Calculated properties

Formula  Symmetry  Theory  Lowest Γ-point optical phonon frequency (PBEsol, negative if imaginary) [cm^-1]  PBEsol wavenumber of the highest mode at q = 0 with no LO-TO correction [cm^-1]  PBEsol frequency of the softest cell-doubling mode (negative values denote imaginary modes) [cm^-1]  Largest imaginary phonon frequency from PBEsol (shown as negative, 0 if none) [cm^-1]  Maximum phonon frequency (PBEsol) [cm^-1]  Centroid of the PBEsol phonon density of states [cm^-1]
Al12 Ta1 V3  P42/mnm  PBEsol, harmonic  97  418  58  0  423  269